Calculated properties

We ran DFT-r2SCAN on CoFe4Zr5(110) surface (P4/mmm) (8.8 Å film) and found that its E_vac − EF is 4.1 eV.
We ran DFT-PBEsol on Fe2CuS3(010) surface (Pnma) (14.4 Å film) (remark: doubtful: this method may have relaxed the cell to another structure than the given one) and found that its E_vac − EF is 5.2 eV.
When Pd2BaP4(100) surface (I4/mmm) (10.2 Å film) is calculated with r²SCAN+rVV10, the E_vac − EF is 4.3 eV.
When GaZrSe(100) surface (P4/nmm) (9.1 Å film) is calculated with rev-vdW-DF2, the E_vac − EF is 4.4 eV.
We ran DFT-r2SCAN on CuDyOSe(100) surface (P4/nmm) (3.8 Å film) (remark: not the ground state) and found that its E_vac − EF is 4.3 eV.
When the (10-10) surface of AuCu5 (P-62m) (3.9 Å film) is calculated with DFT-PBEsol, the E_vac − EF is 4.7 eV.
We ran r²SCAN+SOC on the (10-10) surface of W5Mo3 (R32) (4.1 Å film) and found that its E_vac − EF is 4.4 eV.
When NiNbZrSi2(100) surface (C2/m) (8.7 Å film) is calculated with DFT-HSE06, the E_vac − EF is 3.7 eV.
When a freestanding sheet of TiTa2HfSe8 (Cm) (1 layer) is calculated with rVV10, the E_vac − EF is 5.1 eV.
When a slab model of the (100) surface of Zn5Ag4 (about 8 Å thick ({110} on the underlying cubic axes), with Cu for the outermost Ag) is calculated with DFT-r2SCAN, the E_vac − EF is 4.2 eV.
When CoRh2Cr(100) surface (I4/mmm) (7.4 Å film) is calculated with DFT-r2SCAN, the E_vac − EF is 4.6 eV.
We ran DFT-PBEsol on SnCa3(0001) surface (P63/mmc) (5.6 Å film) and found that its E_vac − EF is 3.1 eV.